Calculations on GeTe (Pmn2_1, no. 31) with optB88-vdW yield a lowest q = 0 optical phonon frequency ν_opt (minus sign if imaginary) of 40.66 cm⁻¹.
Calculations on TaVNi6 (Cmmm, no. 65) ([100] axis strained uniaxially by +3%) with DFT-r2SCAN yield a lowest q = 0 optical phonon frequency ν_opt (minus sign if imaginary) of 104.0 cm⁻¹.
With N12, we obtain for Ti3TaO (Pm-3m, no. 221) a lowest q = 0 optical phonon frequency ν_opt (minus sign if imaginary) of 158.0 cm⁻¹.
Calculations on Sn6SiC (P3m1, no. 156) with GFN1-xTB (tight binding) yield a lowest q = 0 optical phonon frequency ν_opt (minus sign if imaginary) of -33.84 cm⁻¹.
With DFT-r2SCAN, we obtain for NaRhF6 (R-3, no. 148) (ε_biax = -2.4% in the (0001) plane) a lowest q = 0 optical phonon frequency ν_opt (minus sign if imaginary) of -875.8 cm⁻¹.
Calculations on MnRh2Ti (Fm-3m, no. 225) with DFT-r2SCAN yield a lowest q = 0 optical phonon frequency ν_opt (minus sign if imaginary) of 191.5 cm⁻¹.
With SOGGA, we obtain for ZrFeIrIn (F-43m, no. 216) (keeping the TiFeIrIn lattice) a lowest q = 0 optical phonon frequency ν_opt (minus sign if imaginary) of 210.5 cm⁻¹.
Calculations on beta-ZrNBr with rVV10 yield a lowest q = 0 optical phonon frequency ν_opt (minus sign if imaginary) of 81.06 cm⁻¹.
With DFT-r2SCAN, we obtain for Ba6SrCa2Zn3 (Cmm2, no. 35) (ε_biax = +1.5% in the (001) plane) a lowest q = 0 optical phonon frequency ν_opt (minus sign if imaginary) of 27.40 cm⁻¹.
With rVV10, we obtain for ScBr2I (C2/m) (on the lattice of TlBr2I) a lowest q = 0 optical phonon frequency ν_opt (minus sign if imaginary) of -148.3 cm⁻¹.
Calculations on Pd5Ge (C2/m) with PET-OMat-S (machine-learned potential) yield a lowest q = 0 optical phonon frequency ν_opt (minus sign if imaginary) of 67.77 cm⁻¹.
Calculations on Si3C (Imm2, no. 44) (keeping the Ge3C lattice) with PET-OMat-S (machine-learned potential) yield a lowest q = 0 optical phonon frequency ν_opt (minus sign if imaginary) of 119.0 cm⁻¹.
With DFT-r2SCAN, we obtain for Ba3Ti2O7 (Fmm2, no. 42) (5 GPa) a lowest q = 0 optical phonon frequency ν_opt (minus sign if imaginary) of 76.72 cm⁻¹, a mean high-frequency relative permittivity of 5.126 and a n_∞ (orientational average) of 2.264.
With DFT-r2SCAN, we obtain for Ca2BiSb2 (Immm) (-1.2% biaxial strain in the (100) plane) a lowest q = 0 optical phonon frequency ν_opt (minus sign if imaginary) of 54.27 cm⁻¹.
Calculations on GeSnSTe (C2/m, no. 12) with DFT-PBEsol yield a lowest q = 0 optical phonon frequency ν_opt (minus sign if imaginary) of -69.22 cm⁻¹.
With HISS, we obtain for MoSi2-type Cr2Al (+1.6% biaxial strain parallel to (110), zero out-of-plane strain) a lowest q = 0 optical phonon frequency ν_opt (minus sign if imaginary) of 254.5 cm⁻¹.
With DFT-PBEsol, we obtain for PtGe2 (Fm-3m, no. 225) a lowest q = 0 optical phonon frequency ν_opt (minus sign if imaginary) of 164.7 cm⁻¹.
Calculations on tetragonal SrRuO3 (I4/mcm, no. 140) ([001] axis strained uniaxially by -1%) with DFT-r2SCAN yield a lowest q = 0 optical phonon frequency ν_opt (minus sign if imaginary) of -108.3 cm⁻¹.
With DFT-PBEsol, we obtain for Al6NP5 (Pmm2, no. 25) a lowest q = 0 optical phonon frequency ν_opt (minus sign if imaginary) of 93.05 cm⁻¹, an orientation-averaged phonon thermal conductivity at 300 K of 24.45 W/(m K) and an average lattice thermal conductivity of the isotopically pure crystal at 300 K of 24.45 W/(m K).
With DFT-HSE06, we obtain for SnVGe2 (Pmc2_1, no. 26) a lowest q = 0 optical phonon frequency ν_opt (minus sign if imaginary) of -105.8 cm⁻¹.
Calculations on Cs2SrMg2S4 (C2/m, no. 12) with DFT-r2SCAN yield a lowest q = 0 optical phonon frequency ν_opt (minus sign if imaginary) of 38.96 cm⁻¹, a mean high-frequency relative permittivity of 3.627 and a n_∞ (orientational average) of 1.905.
Calculations on Sm2ZnAl (P4/mmm, no. 123) with DFT-PBEsol yield a lowest q = 0 optical phonon frequency ν_opt (minus sign if imaginary) of 83.29 cm⁻¹.
With PET-OMat-S (machine-learned potential), we obtain for Lu2MoO6 (I-42m, no. 121) a lowest q = 0 optical phonon frequency ν_opt (minus sign if imaginary) of 76.50 cm⁻¹.
With CHGNet 0.3.0 (machine-learned potential), we obtain for VGaO3 (R-3) a lowest q = 0 optical phonon frequency ν_opt (minus sign if imaginary) of 131.1 cm⁻¹.